First-principles data

compound	space group	system	theory	remark	result
clean 2×1-reconstructed Si(001) surface	-	band of the bend of SiH bonded to B, C and two Si (the lower in wavenumber of 2 such; one mode per cell) at the reacting site after the step BH3(g) → BH2* + H* (at the two atoms of one dimer (bare Si and bare C)), simulation cell of 2.4 nm²	rev-vdW-DF2	the product may have lower forms	harm. freq. 609 cm-1
bare Mo(110)	-	band of the antisymmetric deformation of CH3 bonded to Al and Mo (the lower in wavenumber of 2 such; one mode per cell) at the reacting site after the step AlMe3 → AlMe2* + Me*, 1.1 nm² cell	r²SCAN+rVV10	such values missed their lab check in r2SCAN+rVV10; the product may have lower forms	harm. freq. 1327 cm-1; harmonic vibrational frequency upon H-to-D isotopic substitution 960 cm-1
ferroelectric orthorhombic hafnium dioxide	-	O-O pair (O(i)–O(i)), charge +2, at a 3-fold site of O, C1 symmetry, local vibrational mode: the 2nd highest of 3, mainly a stretch of O-O	RPBE at r²SCAN's lattice	its lab check passed, but had no case like this	harm. freq. 862 cm-1
(101)-oriented alpha-cristobalite SiO2 with 4.9 Q3 Si-OH surface sites per nm²	-	band of the Ge-O stretch of O bonded to Ge and Hf (mixed with the Hf-O stretch of O bonded to Ge and Hf; one mode per cell) at the reacting site after the step Ge-O-H* + HfCl4 → Ge-O-HfCl3* + HCl (earlier: GeCl4 binds at O-H and loses Cl as HCl, then H2O replaces the grafted group's Cl with OH, releasing HCl (three times)), simulation cell of 1.6 nm²	DFT (PBEsol)	such values missed their lab check in r2SCAN+rVV10; the product may have lower forms	harm. freq. 832 cm-1
β-Si3N4(0001) surface terminated with 6.0 NH2 and 6.0 NH per nm²	-	band of the antisymmetric N-H stretch of weakly hydrogen-bonded NH2 bonded to Hf and Si (the lower in wavenumber of 2 such; one mode per cell) at the reacting site after the step N-HfCl2(NH2)* + NH3 → N-HfCl(NH2)2* + HCl (earlier: HfCl4 binds at N-H and loses Cl as HCl, then NH3 replaces the grafted group's Cl with NH2, releasing HCl), simulation cell of 1.5 nm²	rev-vdW-DF2	such values missed their lab check in r2SCAN+rVV10; the product may have lower forms	harm. freq. 3411 cm-1
cuprite dicopper oxide	-	H interstitial (H(i)), charge +1, Cs symmetry, local vibrational mode: the highest of 6 found about its light atoms, mainly a stretch of O-H	PBEsol at r²SCAN's lattice	the structure may be metastable in r2SCAN	harm. freq. 3309 cm-1
Ru(0001) (clean)	-	band of the C-C stretch of CH bonded to two C and Ru (mixed with the bend of CH bonded to two C and two Ru; the 2nd highest in wavenumber of 4 such; one mode per cell) at the reacting site after the step RuCp2 → C10H9Ru* + H* (RuCp2 dissociates at a C-H bond of a ring), simulation cell of 1.0 nm²	r²SCAN+rVV10	such values missed their lab check in r2SCAN+rVV10; the product may have lower forms	harm. freq. 1306 cm-1; harmonic vibrational frequency upon H-to-D isotopic substitution 1218 cm-1
bare hexagonal La2O3(0001)	-	band of the La-O stretch of O bonded to Hf and two La (mixed with the Hf-Cl stretch of Cl bonded to Hf; one mode per cell) at the reacting site after the step HfCl4 → HfCl3* + Cl*, 1.2 nm² cell	r²SCAN+rVV10	such values missed their lab check in r2SCAN+rVV10; other bonds also changed, which the equation doesn't show; the product may have lower forms; less sure, as it couples to atoms that were held	harm. freq. 335 cm-1
wurtzite zinc(II) oxide	-	Ag-Si pair (Ag(Zn)–Si(Zn)), charge +1, C1 symmetry, local vibrational mode: the 3rd highest of 5	RPBE at r²SCAN's lattice	its lab check passed, but had no case like this	harm. freq. 814 cm-1
Rh(111) (clean)	-	band of the in-plane vibration of H bonded to three Rh (the lower in wavenumber of 2 such; one mode per cell) at the reacting site before the step Br* + H* → HBr (earlier: HBr dissociates at a bond to H), simulation cell of 1.0 nm²	rev-vdW-DF2	such values missed their lab check in r2SCAN+rVV10	harm. freq. 717 cm-1
bare Ir(111)	-	band of the rock of CH2 bonded to C and Ir (mixed with the skeletal bend at C bonded to three C and Ru; twist of CH2 bonded to C and Ir; one mode per cell) at the reacting site after the step Ru(EtCp)2 → C14H17Ru* + H* (Ru(EtCp)2 dissociates at a C-H bond of an ethyl's CH3), 1.0 nm² cell	r²SCAN+rVV10	such values missed their lab check in r2SCAN+rVV10; the product may have lower forms	harm. freq. 766 cm-1
4H-SiC	P63mc	Sc on Si's site next to interstitial F, 4H polytype, charge -2, Cs symmetry, local vibrational mode: the 3rd highest of 4, mostly of atoms other than the defect's F, in a phonon gap	RPBE at r²SCAN's lattice	its lab check passed, but had no case like this	harm. freq. 655 cm-1
fully passivated Ge(100)-2×1 with one SH on each dimer atom along one side of the row and one H on each along the other	-	band of the S-H stretch of weakly hydrogen-bonded SH bonded to Ge (one mode per cell) at the reacting site after the step S-H* + SiMe3(NMe2) → S-SiMe3* + HNMe2, simulation cell of 1.3 nm²	r²SCAN+rVV10	the product may have lower forms	harm. freq. 2531 cm-1; harmonic vibrational frequency upon H-to-D isotopic substitution 1818 cm-1
hydroxylated α-Al2O3(0001), with 15.3 bridging OH per nm²	-	band of the bend of OH bonded to two Al (mixed with the Al-O stretch of O bonded to two Al and Zn; the 3rd highest in wavenumber of 4 such; 4 modes per cell) at the reacting site after the step O-SiMe3* + ZnEt2 → O-ZnEt* + SiMe3Et (earlier: SiMe3(NMe2) binds at O-H and loses NMe2 as HNMe2), 1.4 nm² cell	DFT (PBEsol)	such values missed their lab check in r2SCAN+rVV10; another conformer than in r2SCAN+rVV10; the product may have lower forms; less sure, as it couples to atoms that were held	intensity-weighted average harmonic wavenumber 779 cm-1
wurtzite gallium(III) nitride	-	Be-Si pair (Be(Ga)–Si(Ga)), charge 0, Cs symmetry, local vibrational mode: the 4th highest of 9, in a phonon gap	r2SCAN meta-GGA	its lab check passed, but had no case like this	harm. freq. 489 cm-1; harmonic LVM frequency ω with ³⁰Si instead of ²⁸Si as the defect Si atom 488 cm-1
CuAu-I ordered As2GaIn	P-4m2	H-H pair (H(i)–H(i)), In and Ga in alternate (001) planes (the real alloy is mostly random), charge 0, Cs symmetry, local vibrational mode: the highest of 4, mainly a stretch of H-H	r2SCAN meta-GGA	-	harm. freq. 4192 cm-1; vibrational wavenumber in the harmonic approximation using a cell with 64 sites and a single k point 4157 cm-1; harmonic wavenumber with deuterium substituted for both of the defect's hydrogen atoms 2965 cm-1
uncovered GaAs(110)	-	band of the antisymmetric Mo-O stretch of O bonded to Ga and Mo (one mode per cell) at the reacting site after the step MoO2Cl2 → MoO2Cl* + Cl*, simulation cell of 1.4 nm²	r²SCAN+rVV10	the product may have lower forms	harm. freq. 844 cm-1
amorphous InGaZnO4 with 6.9 OH/nm²	-	band of the O-H stretch of OH bonded to Al (one mode per cell) at the reacting site after the step O-AlMe(OiPr)* + H2O → O-Al(OH)(OiPr)* + CH4 (earlier: AlMe2(OiPr) monomer binds at O-H and loses Me as CH4), simulation cell of 1.2 nm²	DFT (PBEsol)	such values missed their lab check in r2SCAN+rVV10; one small patch, and a learned potential made the glass; the product may have lower forms	harm. freq. 3804 cm-1
MgO	Fm-3m	Ga on Mg's site next to interstitial H, charge -2, C3v symmetry, local vibrational mode: the highest of 2	PBEsol at r²SCAN's lattice	-	vibrational wavenumber in the harmonic approximation using a cell with 78 sites and a single k point 1659 cm-1
cubic Y2O3	Ia-3	Al on Y's site next to Si on Y's site, charge +1, C1 symmetry, local vibrational mode: the 5th highest of 5, mostly of atoms other than the defect's Si and Al	r2SCAN meta-GGA	its lab check passed, but had no case like this; may lie within the host's longitudinal optical band	harm. freq. 648 cm-1
zinc-blende CdTe	F-43m	Cl on Te's site next to P on Te's site, charge 0, Cs symmetry, local vibrational mode: the 2nd highest of 4	r2SCAN meta-GGA	-	harm. freq. 309 cm-1; vibrational wavenumber in the harmonic approximation using a cell with 64 sites and a single k point 309 cm-1
zinc-blende SiGe	F-43m	P on Ge's site, an ordered alloy, charge +1, Td symmetry, local vibrational mode: the highest of 2, 3-fold degenerate	RPBE at r²SCAN's lattice	-	vibrational wavenumber in the harmonic approximation using a cell with 64 sites and a single k point 424 cm-1
W(110) (clean)	-	band of the antisymmetric deformation of CH3 bonded to C (2 modes per cell) at the reacting site after the step EtSH → SEt* + H* (EtSH dissociates at a bond to H), simulation cell of 1.1 nm²	r²SCAN+rVV10	such values missed their lab check in r2SCAN+rVV10; the product may have lower forms	intensity-weighted average harmonic wavenumber 1478 cm-1; harmonic vibrational frequency upon H-to-D isotopic substitution 1069 cm-1
(10-10) surface of AlN with one NH2 group bonded to each outermost aluminum and one hydrogen atom to each outermost nitrogen	-	band of the wag of NH2 bonded to Al (the lower in wavenumber of 2 such; one mode per cell) at the reacting site after the step N-H* + HfCl4 → N-HfCl3* + HCl, simulation cell of 0.9 nm²	rev-vdW-DF2	the product may have lower forms; less sure, as it couples to atoms that were held	harm. freq. 611 cm-1